DFT results

A (11-20) slab of Ca1 F1 N1 Sr1 in R3m (9.0 Å thick) was studied in PBEsol, where its CBM depth below vacuum equals 1.88 eV.

The (11-20) surface of MgPb2S3 in P-3m1 (12.0 Å film) was studied in PBEsol (remark: doubtful: the cells may differ in a second way, such as a distortion that only some of them made, so their differences needn't come from the stated change), where its CBM depth below vacuum equals 3.60 eV.

A (001) slab of As1 Sc1 Se1 in Pnma (4.5 Å thick) was studied in r²SCAN+D3(BJ)-ATM, where its CBM depth below vacuum equals 5.12 eV.

Within HSEsol+SOC, the (11-20) surface of SrAuBi in P63mc (4.8 Å film) is found to have a CBM depth below vacuum of 3.03 eV.

P(O) (3-fold site) in a sheet of O3 Pd1 Se1 (1-in-18 replacement) was studied in HSE03 (remark: doubtful), where its CBM depth below vacuum equals 4.00 eV.

Within r2SCAN, a (110) slab of Cd2 O1 Se1 in Cmc2_1 (7.2 Å thick) (remark: doubtful: the cells may differ in a second way, such as a distortion that only some of them made, so their differences needn't come from the stated change) is found to have a CBM depth below vacuum of 4.47 eV.

Within r2SCAN, a (110) slab of B2 N1 P1 in Pmc2_1 (7.5 Å thick) is found to have a CBM depth below vacuum of 3.99 eV.

Within HSE06, a (010) slab of Ca1 Hf1 La2 O6 in P2_1/c (6.0 Å thick) is found to have a CBM depth below vacuum of 1.66 eV.

A (11-20) slab of As2 Li4 Sr1 in R-3m (8.7 Å thick) was studied in HSE06, where its CBM depth below vacuum equals 2.38 eV.

A (110) slab of Au2 Ba1 Si1 in I4_1/amd (3.8 Å thick) was studied in WC, where its CBM depth below vacuum equals 3.36 eV.

Within r²SCAN+D3(BJ)-ATM, a (001) slab of Se3 Ta1 Tl1 in Pnma (22.1 Å thick) is found to have a CBM depth below vacuum of 4.78 eV.

A (100) slab of As1 Ba1 F1 Mg1 in P4/nmm (6.5 Å thick) was studied in r²SCAN+SOC, where its CBM depth below vacuum equals 2.44 eV.

A (010) slab of Br3 Cs1 in Pnma (9.8 Å thick) was studied in r2SCAN, where its CBM depth below vacuum equals 3.84 eV.

A sheet of Bi2Sb2S3Te3 in P2/m (2 layers) was studied in r²SCAN+D4, where its CBM depth below vacuum equals 4.83 eV.

Within BEEF-vdW, a (010) slab of Br1 Cs1 F2 Sn1 in Cm (10.7 Å thick) is found to have a CBM depth below vacuum of 2.53 eV.

Within PBEsol, a (100) slab of Pb2 S3 Sn2 Te1 in P-1 (20.7 Å thick) (remark: doubtful: the cells may differ in a second way, such as a distortion that only some of them made, so their differences needn't come from the stated change) is found to have a CBM depth below vacuum of 4.57 eV.

A (10-10) slab of Au1 Sb1 Yb1 in P6_3mc (4.0 Å thick) was studied in HSE06 (remark: doubtful), where its CBM depth below vacuum equals 3.67 eV.

Within PBEsol, a (010) slab of Hg1 S1 Sn1 in P2_1/m (6.0 Å thick) (remark: doubtful) is found to have a CBM depth below vacuum of 4.05 eV.

An atomically thin sheet of 1T-VBr2 (1L) was studied in LDA (remark: not the ground state), where its CBM depth below vacuum equals 3.78 eV.

Within r2SCAN, a (010) slab of Cs3 Na1 Te4 in Immm (6.5 Å thick) is found to have a CBM depth below vacuum of 1.66 eV.

Within HSEsol, an atomically thin sheet of Mo1 S4 W1 in Pc (layer count 2) is found to have a CBM depth below vacuum of 3.92 eV.

Within r²SCAN+D3(BJ), a (110) slab of Au2 Br1 Cs3 in P4/mmm (8.9 Å thick) is found to have a CBM depth below vacuum of 1.83 eV.

A (100) slab of Cu1 In2 P1 Se2 in I-4m2 (10.3 Å thick) was studied in PBEsol, where its CBM depth below vacuum equals 4.46 eV.

A (100) slab of Cu1 S2 Y1 in Pnma (19.9 Å thick) was studied in HSE06, where its CBM depth below vacuum equals 3.44 eV.

A (110) slab of Ga1 O4 Ta1 in C2/m (10.8 Å thick) was studied in MS-PBEl, where its CBM depth below vacuum equals 2.93 eV.

Within WC, the (100) surface of CdZn4O5 in I-4 (3.7 Å film) is found to have a CBM depth below vacuum of 4.74 eV.

A (11-20) slab of Cu1 Sb1 Yb1 in P6_3mc (8.9 Å thick) was studied in rMS-RPBEl (remark: 4f levels left out), where its CBM depth below vacuum equals 3.06 eV.

A (10-10) slab of 2H delafossite CuAlO2 (4.9 Å thick) was studied in N12-SX, where its CBM depth below vacuum equals 2.32 eV.

Within HSE06, a (11-20) slab of Ca4 Cl1 I1 N2 in R-3m (9.2 Å thick) is found to have a CBM depth below vacuum of 1.88 eV.

A (010) slab of Cd2 S2 Te1 Zn1 in Cm (8.3 Å thick) was studied in r²SCAN+SOC, where its CBM depth below vacuum equals 3.77 eV.

Within HSE06+D3, an atomically thin sheet of Pt1 S8 Sn3 in P2/m (1L) is found to have a CBM depth below vacuum of 4.47 eV.

Within vdW-DF3-opt1, a (100) slab of Ba1 Bi1 F1 S2 in P4/nmm (6.3 Å thick) is found to have a CBM depth below vacuum of 4.23 eV.